Simulation summary

When S-substituted rutile TiO$_{2}$ (1 S_O per 8-f.u. cell) (stress-free, space group Cm, the ideal rutile cell's axes a ≤ b) is calculated with PBEsol on r2SCAN+rVV10 geometries (remark: not checked against measurements), the mean Born effective charge of Ti along a is 5.60 e, the mean Born effective charge of Ti along b is 5.57 e, the mean Born effective charge of Ti along c is 7.35 e, the mean Born effective charge of O along a is -2.85 e, the mean Born effective charge of O along b is -2.81 e and the mean Born effective charge of O along c is -3.74 e.
We ran r2SCAN+rVV10//rev-vdW-DF2 on the dissociation of adsorbed CH$_{3}$CH$_{2}$OH into adsorbed CH$_{2}$CH$_{2}$OH and H on Ir(111) (remark: the same calculation in rev-vdW-DF2 missed its lab check) and found that its activation barrier from the adsorbed reactant is 0.55 eV and its energy of the transition state relative to the gas-phase reactant is -0.45 eV.
When a C atom (in C8H25HfN4; bonded to 3 H and N; C-N 1.45 Å; one of 6 alike) of reacted Hf(NMe2)4 (turned into C8H25HfN4 (with H from the slab, on Hf and O)) on (001)-oriented monoclinic HfO$_{2}$ after surface hydroxylation (7.6 × 10¹⁴ OH/cm² in bridging sites) (coverage 0.95 per nm²) is calculated with PBEsol ΔSCF on r2SCAN+rVV10 geometries (remark: not checked against measurements; other products may be lower), the core-level C 1s binding-energy shift (relative to C bonded to 3 H and N in gaseous Hf(NMe2)4) is 0.02 eV.
We ran r2SCAN-D4//ωB97X-D3(BJ) on the vapor-phase elimination of atomic Br from BClBr to give BCl (remark: not checked against measurements) and found that its bond dissociation energy at 0 K is 3.16 eV.
We ran r2SCAN+rVV10//rev-vdW-DF2 on the dissociation of adsorbed CH$_{2}$CH into adsorbed CH$_{2}$C and H on Co(0001) (remark: the same calculation in rev-vdW-DF2 missed its lab check) and found that its activation barrier from the adsorbed reactant is 0.42 eV.
We ran DFT-PBEsol on the AlN(10$\bar{1}$0)-supported Zn_4 cluster (bare support) (lowest form found, unreacted with the surface) (remark: the same calculation in r2SCAN+rVV10 missed its lab check) and found that its binding energy per atom against isolated adatoms (positive if bound) is 0.11 eV, its energy to detach one atom as an isolated adatom is 0.27 eV, its energy per atom relative to the bulk metal is 0.51 eV, its binding energy per atom against free atoms (positive if bound) is 1.07 eV and its energy to split into adsorbed clusters of 2 and 2 atoms is 0.41 eV.
We ran a collision-limit estimate on PBE0-D3(BJ) on the gas-phase reaction GaMe2(NEtMe) → GaMe2 + NEtMe (remark: not checked against measurements) and found that its log10 of an upper bound on the high-pressure rate constant in s⁻¹ (200 °C) is -15.3, its log10 of an upper bound on the high-pressure rate constant in s⁻¹ (300 °C) is -9.3 and its log10 of an upper bound on the high-pressure rate constant in s⁻¹ (400 °C) is -5.0.
We ran DFT-r2SCAN on Mn at the Σ27 (115)[1-10] symmetric tilt grain boundary in fcc Cu (substituting on the most open Cu site, one solute atom per 1.00 nm²) (remark: this method missed its lab check) and found that its segregation energy from a substitutional site in bulk Cu (negative if bound) is -0.30 eV.
When the gas-phase reaction Si(CH3)3(N(CH3)2) + cyclo[OSiH2OSiH2OSiH2] → Si(CH3)3(OSiH2OSiH2OSiH2N(CH3)2) (second reactant: a molecular model of a siloxane ring of three Si; surface modeled: silica) is calculated with PW6B95-D3(BJ)//ωB97X-D3(BJ) (remark: not checked against measurements), the activation enthalpy at 298 K (from separated reactants, singlet path) is 87.4 kJ/mol.
When the C$_{Sb}$ defect in zinc-blende GaSb (space group No. 216) (charge -1, no free-carrier scattering, 1e20 defects/cm³) is calculated with HSE06 (partly with r2SCAN force constants) + T-matrix and Boltzmann transport (remark: the same calculation in r2SCAN missed its lab check on dopants that give free carriers; the defect's scattering is probably a little low), the mean phonon-defect scattering rate from the force-constant change alone (0.5 THz) is 0.014 ns⁻¹, the mean phonon-defect scattering rate from the force-constant change alone (1 THz) is 0.51 ns⁻¹, the mean phonon-defect scattering rate from the force-constant change alone (1.5 THz) is 11 ns⁻¹, the mean phonon-defect scattering rate from the force-constant change alone (2 THz) is 72 ns⁻¹ and the mean phonon-defect scattering rate from the force-constant change alone (3 THz) is 86 ns⁻¹.
We ran HSE06 ΔSCF on r2SCAN+rVV10 geometries on an O atom (in C4H10AlO4; bonded to C and Al; accepting an H bond from O) of the adsorbed product of the step O-AlMe(OiPr)* + O3 → O-Al(OiPr)(OOOMe)* (earlier: AlMe2(OiPr) monomer binds at O-H and loses Me as CH4) on α-cristobalite SiO2(101) with 4.9 single silanols per nm² (coverage 0.61 per nm²) (remark: its lab check passed, but had no case like this; the product may have lower forms) and found that its core-level O 1s binding energy (from the vacuum level of the adsorbate-free surface, calibrated to one measured line) is 537.06 eV and its core-level O 1s binding-energy shift (relative to the substrate's own line) is -0.89 eV.
We ran ωB97M-V//ωB97X-D3(BJ) on the gas-phase dissociation Hthd⁻ → thd + H⁻ (parent molecule: 2,2,6,6-tetramethyl-3,5-heptanedione (enol), thd: the neutral radical of the 2,2,6,6-tetramethyl-3,5-heptanedionato ligand) (remark: not checked against measurements; more diffuse functions might bind the anion more; the ion is at best metastable; a dipole-bound anion wouldn't show in this basis) and found that its dissociation energy at 0 K is 3.40 eV.
When a 5-layer stack of WS2 in AbA BcB CbC AcA CaC stacking (sites lettered from the bottom, anions in capitals) is calculated with r2SCAN+rVV10 (remark: not checked against measurements), the interlayer binding energy (per interface) is 22.53 meV/Å², the electrostatic potential step (vacuum above minus below) is 1.2 mV and the out-of-plane 2D polarization (positive upward) is 0.011 pC/m.
We ran LAK ΔSCF on r2SCAN geometries on an In atom (with a share of the trapped electrons; neighbours O at 2.17, 2.23, 2.35 and 2.37 Å; nearest metal Ga at 2.71 Å; 1.99 Å from the defect) at an O vacancy (charge 0; the missing O was bonded to 1 In and 2 Ga; nearest metals Ga at 1.7 Å, In at 2.0 Å, Ga at 2.1 Å, Ga at 3.0 Å and Zn at 3.3 Å) in amorphous InGaZnO$_{4}$ generated with a cooling rate of 270 K/ps (remark: not checked against measurements; a learned potential made the glass) and found that its core-level In 3d binding-energy shift (relative to its element's mean in the defect-free film) is -0.07 eV.
When a single gas-phase pair of neutral Y and In atoms (lowest electronic state found, relative to the separate atoms) is calculated with scalar-relativistic Hartree-Fock (remark: not checked against measurements), the interaction energy (2.2 Å apart) is 3.082 eV, the interaction energy (2.4 Å apart) is 1.155 eV and the interaction energy (2.6 Å apart) is 0.032 eV.
We ran r2SCAN-D4//ωB97X-D3(BJ) on the gas-phase dissociative ionization e⁻ + MoCl3(NCMe)2 → MoCl3(NCMe) + MeCN⁺ + 2 e⁻ (NCMe: acetonitrile) (remark: not checked against measurements) and found that its thermochemical threshold energy at 0 K is 12.78 eV.
We ran scalar-relativistic LDA on an isolated pair of neutral K and Mn atoms (lowest electronic state found, relative to the separate atoms) (remark: not checked against measurements) and found that its interaction energy (1.1 Å apart) is 44.14 eV, its interaction energy (1.2 Å apart) is 28.59 eV, its interaction energy (1.3 Å apart) is 18.36 eV, its interaction energy (1.4 Å apart) is 11.75 eV, its interaction energy (1.5 Å apart) is 7.585 eV and its interaction energy (1.6 Å apart) is 5.043 eV.
When Na on Ge's site in GeSi3 (space group P-4m2) (an ordered alloy) is calculated with DD-RSH-CAM (remark: this method missed its lab check), the transition level above valence band (+1/0) is 0.12 eV, the transition level below conduction band (+1/0) is 0.77 eV, the transition level above valence band (0/-1) is 0.67 eV and the transition level below conduction band (0/-1) is 0.23 eV.
When the gas-phase dissociative electron attachment e⁻ + H2NCH2CH2NH2 → NH2CHCH2NH2⁻ + H (parent molecule: ethylenediamine) is calculated with ωB97M-V//ωB97X-D3(BJ) (remark: not checked against measurements), the thermochemical threshold energy at 0 K is 3.99 eV.
We ran DFT-r2SCAN on the 13 O atoms (those within 4 Å of the defect) at interstitial H (charge -1; as H on metal; nearest metals In at 1.9 Å, In at 1.9 Å, In at 3.1 Å, Zn at 3.1 Å and Zn at 3.2 Å) in a-InZnO (In:Zn = 1:2) (remark: not checked against measurements; a learned potential made the glass; usually not the lowest form at this charge; without the cell's charged background, about 0.2 eV higher per unit of positive charge) and found that its mean initial-state O 1s binding-energy shift (relative to the same atoms without the defect) is -0.10 eV.
When nitrogen substituting for oxygen in amorphous indium gallium zinc oxide (In:Ga:Zn = 4:2:3) (charge +1, as N bonded to an O, with O bonded to Ga at 1.96 Å, Zn at 1.97 Å, Ga at 2.35 Å, and N bonded to Ga at 1.90 Å, In at 2.16 Å, In at 2.36 Å, Zn at 2.49 Å) is calculated with DFT-r2SCAN (remark: a learned potential made the glass), the O-N bond length is 1.576 Å, the highest harmonic wavenumber of the defect's atoms, with the host held is 718 cm-1, the Bader charge of that O is -0.92 e and the Bader charge of that N is -0.93 e.
When gaseous IrH(CO)⁻ (doublet, anion of: carbonylhydridoiridium) is calculated with ωB97X-D3(BJ), the Hirshfeld charge on the Ir atom is -0.40 e, the Hirshfeld charge on the H atom is -0.25 e, the Hirshfeld charge on the carbonyl ligand is -0.35 e, the Hirshfeld spin population on the Ir atom is 1.06, the Hirshfeld spin population on the H atom is 0.00 and the Hirshfeld spin population on the carbonyl ligand is -0.07.
We ran r2SCAN+rVV10 on one aluminum atom on an unsupported InSe monolayer with one selenium vacancy on the upper side (where it lands from above, in a periodic sheet of 63 atoms) and found that its highest filled level relative to the vacuum (on the atom's side) is -4.88 eV and its lowest empty level relative to the vacuum (on the atom's side) is -4.42 eV.
When the reaction O-H* + Si(nPr)(OMe)3 → O-Si(nPr)(OMe)2* + MeOH (Si(nPr)(OMe)3 = trimethoxy(propyl)silane) on TiN(111) terminated by a full O overlayer where the next N plane would sit, with one H per three O (0.93 nm² cell) is calculated with r2SCAN+rVV10, the length of the new Si-O bond in the product is 1.66 Å.